At the PET-OMat-S (machine-learned potential) level, spinel Ti2MgO4 ((111) biaxial strain, ε = -1.2%) shows a mean atomic volume of 11.0 Å3/atom.
At the r²SCAN level, hexagonal Al3Ga2NiLu3 in P-62m shows a N(E) within ~0.2 eV of EF of 0.248 states/eV per atom.
At the optB88-vdW level, MgTa2Pt4Zn in R-3m shows a calculated VBM–CBM gap of 0.00 eV.
According to PBEsol, orthorhombic Al6Ir3Co3Ta4 in Fmm2 (Fmm2 chemical order, 50% hetero-pairs) has a mean atomic volume of 14.2 Å3/atom.
At the HSE06 level, trigonal Mg6Cd2S5Te3 in P3m1 ((0001) biaxial strain, ε = +0.5%) shows a calculated VBM–CBM gap of 1.41 eV.
According to r²SCAN, monoclinic Cd2RbKSb2Cl12 in C2 (remark: doubtful) has an average electron effective mass of 1.21 m_e.
At the r2SCAN+SOC level, tetragonal Ru6AgPt in P4/mmm shows a N(E) within ~0.2 eV of EF of 1.250 states/eV per atom.
According to HSE06, rhombohedral Al4RuRh2 in R3m ((0001) biaxial strain, ε = -1%) has a mean atomic volume of 14.1 Å3/atom.